Q: What does TASK give for ZnAl2SeTe3 [P1] (remark: doubtful)?
A: The hole effective mass (harmonic mean over directions) is 0.440 m_0.

Task: estimate the HISS+SOC result for ordered Al₀.₂₅In₀.₇₅OF [No. 156].
Answer: hole effective mass (harmonic mean over directions) 3.646 m_0 and maximum zone-centre phonon frequency ω_max of the modelled cell 707.2 cm-1

Task: estimate the DFT (r2SCAN) result for Ca₂In₂O₅ [No. 121].
Answer: hole effective mass (harmonic mean over directions) 1.706 m_0

Q: What does r2SCAN-L give for silver tetrathiophosphate [No. 215]?
A: The hole effective mass (harmonic mean over directions) is 0.836 m_0.

Task: estimate the DFT (r2SCAN) result for BaSr3Li3AgAs4 [Cm].
Answer: hole effective mass (harmonic mean over directions) 0.294 m_0, Hill shear modulus 34.07 GPa, E_VRH 81.48 GPa, maximum zone-centre phonon frequency ω_max of the modelled cell 412.0 cm-1, E_mix (ref. Ba₄Li₃AgAs₄ and Sr₄Li₃AgAs₄, both Imm2) 4.408 meV/atom and VRH Poisson's ratio 0.196

Task: estimate the AM05 result for RbK₄AgO₂Te [No. 123] (remark: doubtful).
Answer: hole effective mass (harmonic mean over directions) 2.076 m_0

Q: What does hybrid DFT (HSE06) give for Mg5ZnSe6 [Cm]?
A: The hole effective mass (harmonic mean over directions) is 0.521 m_0 and the E_mix (ref. MgSe and ZnSe, both R3m) is 6.428 meV/atom.

Q: What does DFT (LDA) give for Rb2AuBi [Cmcm]?
A: The hole effective mass (harmonic mean over directions) is 1.706 m_0, the Hill shear modulus is 6.62 GPa, the E_VRH is 18.00 GPa, the VRH Poisson's ratio is 0.359 and the longitudinal acoustic velocity (polycrystalline average) is 2.098 km/s.

Q: What does DFT (r2SCAN) give for Rb₂KNbO₄ [No. 121]?
A: The hole effective mass (harmonic mean over directions) is 3.221 m_0, the Hill shear modulus is 7.86 GPa, the E_VRH is 21.80 GPa, the C11 is 38.87 GPa and the C12 is 25.92 GPa.

Task: estimate the DFT (LDA) result for Ba₂GaTaO₆ [No. 123] (remark: doubtful).
Answer: hole effective mass (harmonic mean over directions) 1.384 m_0

Q: What does DFT-PBEsol give for ordered Ba₀.₂₅Sr₀.₂₅Ca₀.₅O [No. 65]?
A: The hole effective mass (harmonic mean over directions) is 1.014 m_0, the Hill shear modulus is 55.47 GPa, the E_VRH is 139.5 GPa, the maximum zone-centre phonon frequency ω_max of the modelled cell is 485.5 cm-1, the VRH Poisson's ratio is 0.257 and the longitudinal acoustic velocity (polycrystalline average) is 6.024 km/s.

Task: estimate the AM05 result for ZnCd5S4Se2 [Cm].
Answer: hole effective mass (harmonic mean over directions) 0.321 m_0

Q: What does DFT-PBEsol give for Fr₅HBr₄ [No. 87] (remark: doubtful)?
A: The hole effective mass (harmonic mean over directions) is 2.453 m_0.

Task: estimate the r2SCAN+D4 result for Be₄Se₃O [No. 215].
Answer: hole effective mass (harmonic mean over directions) 0.470 m_0 and maximum zone-centre phonon frequency ω_max of the modelled cell 662.0 cm-1

Task: estimate the DFT (r2SCAN) result for Sr₃Zn₂O₅ [No. 71] (remark: doubtful).
Answer: hole effective mass (harmonic mean over directions) 1.820 m_0

Q: What does DFT-PBEsol give for NaMgCuSe₂ [No. 13]?
A: The hole effective mass (harmonic mean over directions) is 0.805 m_0, the Hill shear modulus is 11.92 GPa, the E_VRH is 31.00 GPa, the VRH Poisson's ratio is 0.300 and the longitudinal acoustic velocity (polycrystalline average) is 3.270 km/s.

Q: What does mBEEF give for ordered Cs₀.₅K₀.₅LiSe [No. 99]?
A: The hole effective mass (harmonic mean over directions) is 1.063 m_0.

Q: What does DFT (LDA) give for ordered In₀.₅Ga₀.₅Se [No. 31]?
A: The hole effective mass (harmonic mean over directions) is 0.353 m_0, the Hill shear modulus is 25.45 GPa, the E_VRH is 63.24 GPa, the VRH Poisson's ratio is 0.242 and the longitudinal acoustic velocity (polycrystalline average) is 3.457 km/s.

Q: What does PBEsol+D3(BJ) give for HgGaAlSeTe₃ [No. 1]?
A: The hole effective mass (harmonic mean over directions) is 0.285 m_0.

Task: estimate the DFT-PBEsol result for Li₂CrOBr₅ [No. 8] (remark: doubtful).
Answer: hole effective mass (harmonic mean over directions) 1.692 m_0

Task: estimate the DFT (LDA) result for KLiO [No. 129] (remark: doubtful).
Answer: hole effective mass (harmonic mean over directions) 1.984 m_0

Task: estimate the DFT (r2SCAN) result for chalcopyrite zinc silicon nitride.
Answer: hole effective mass (harmonic mean over directions) 1.182 m_0

Q: What does GFN1-xTB (tight binding) give for silver zinc iodide [No. 82]?
A: The hole effective mass (harmonic mean over directions) is 1.079 m_0, the Hill shear modulus is 7.25 GPa, the E_VRH is 18.31 GPa, the C11 is 21.06 GPa and the C12 is 12.29 GPa.

Task: estimate the DFT (r2SCAN) result for InGaSe₃ [No. 9] (remark: doubtful).
Answer: hole effective mass (harmonic mean over directions) 0.469 m_0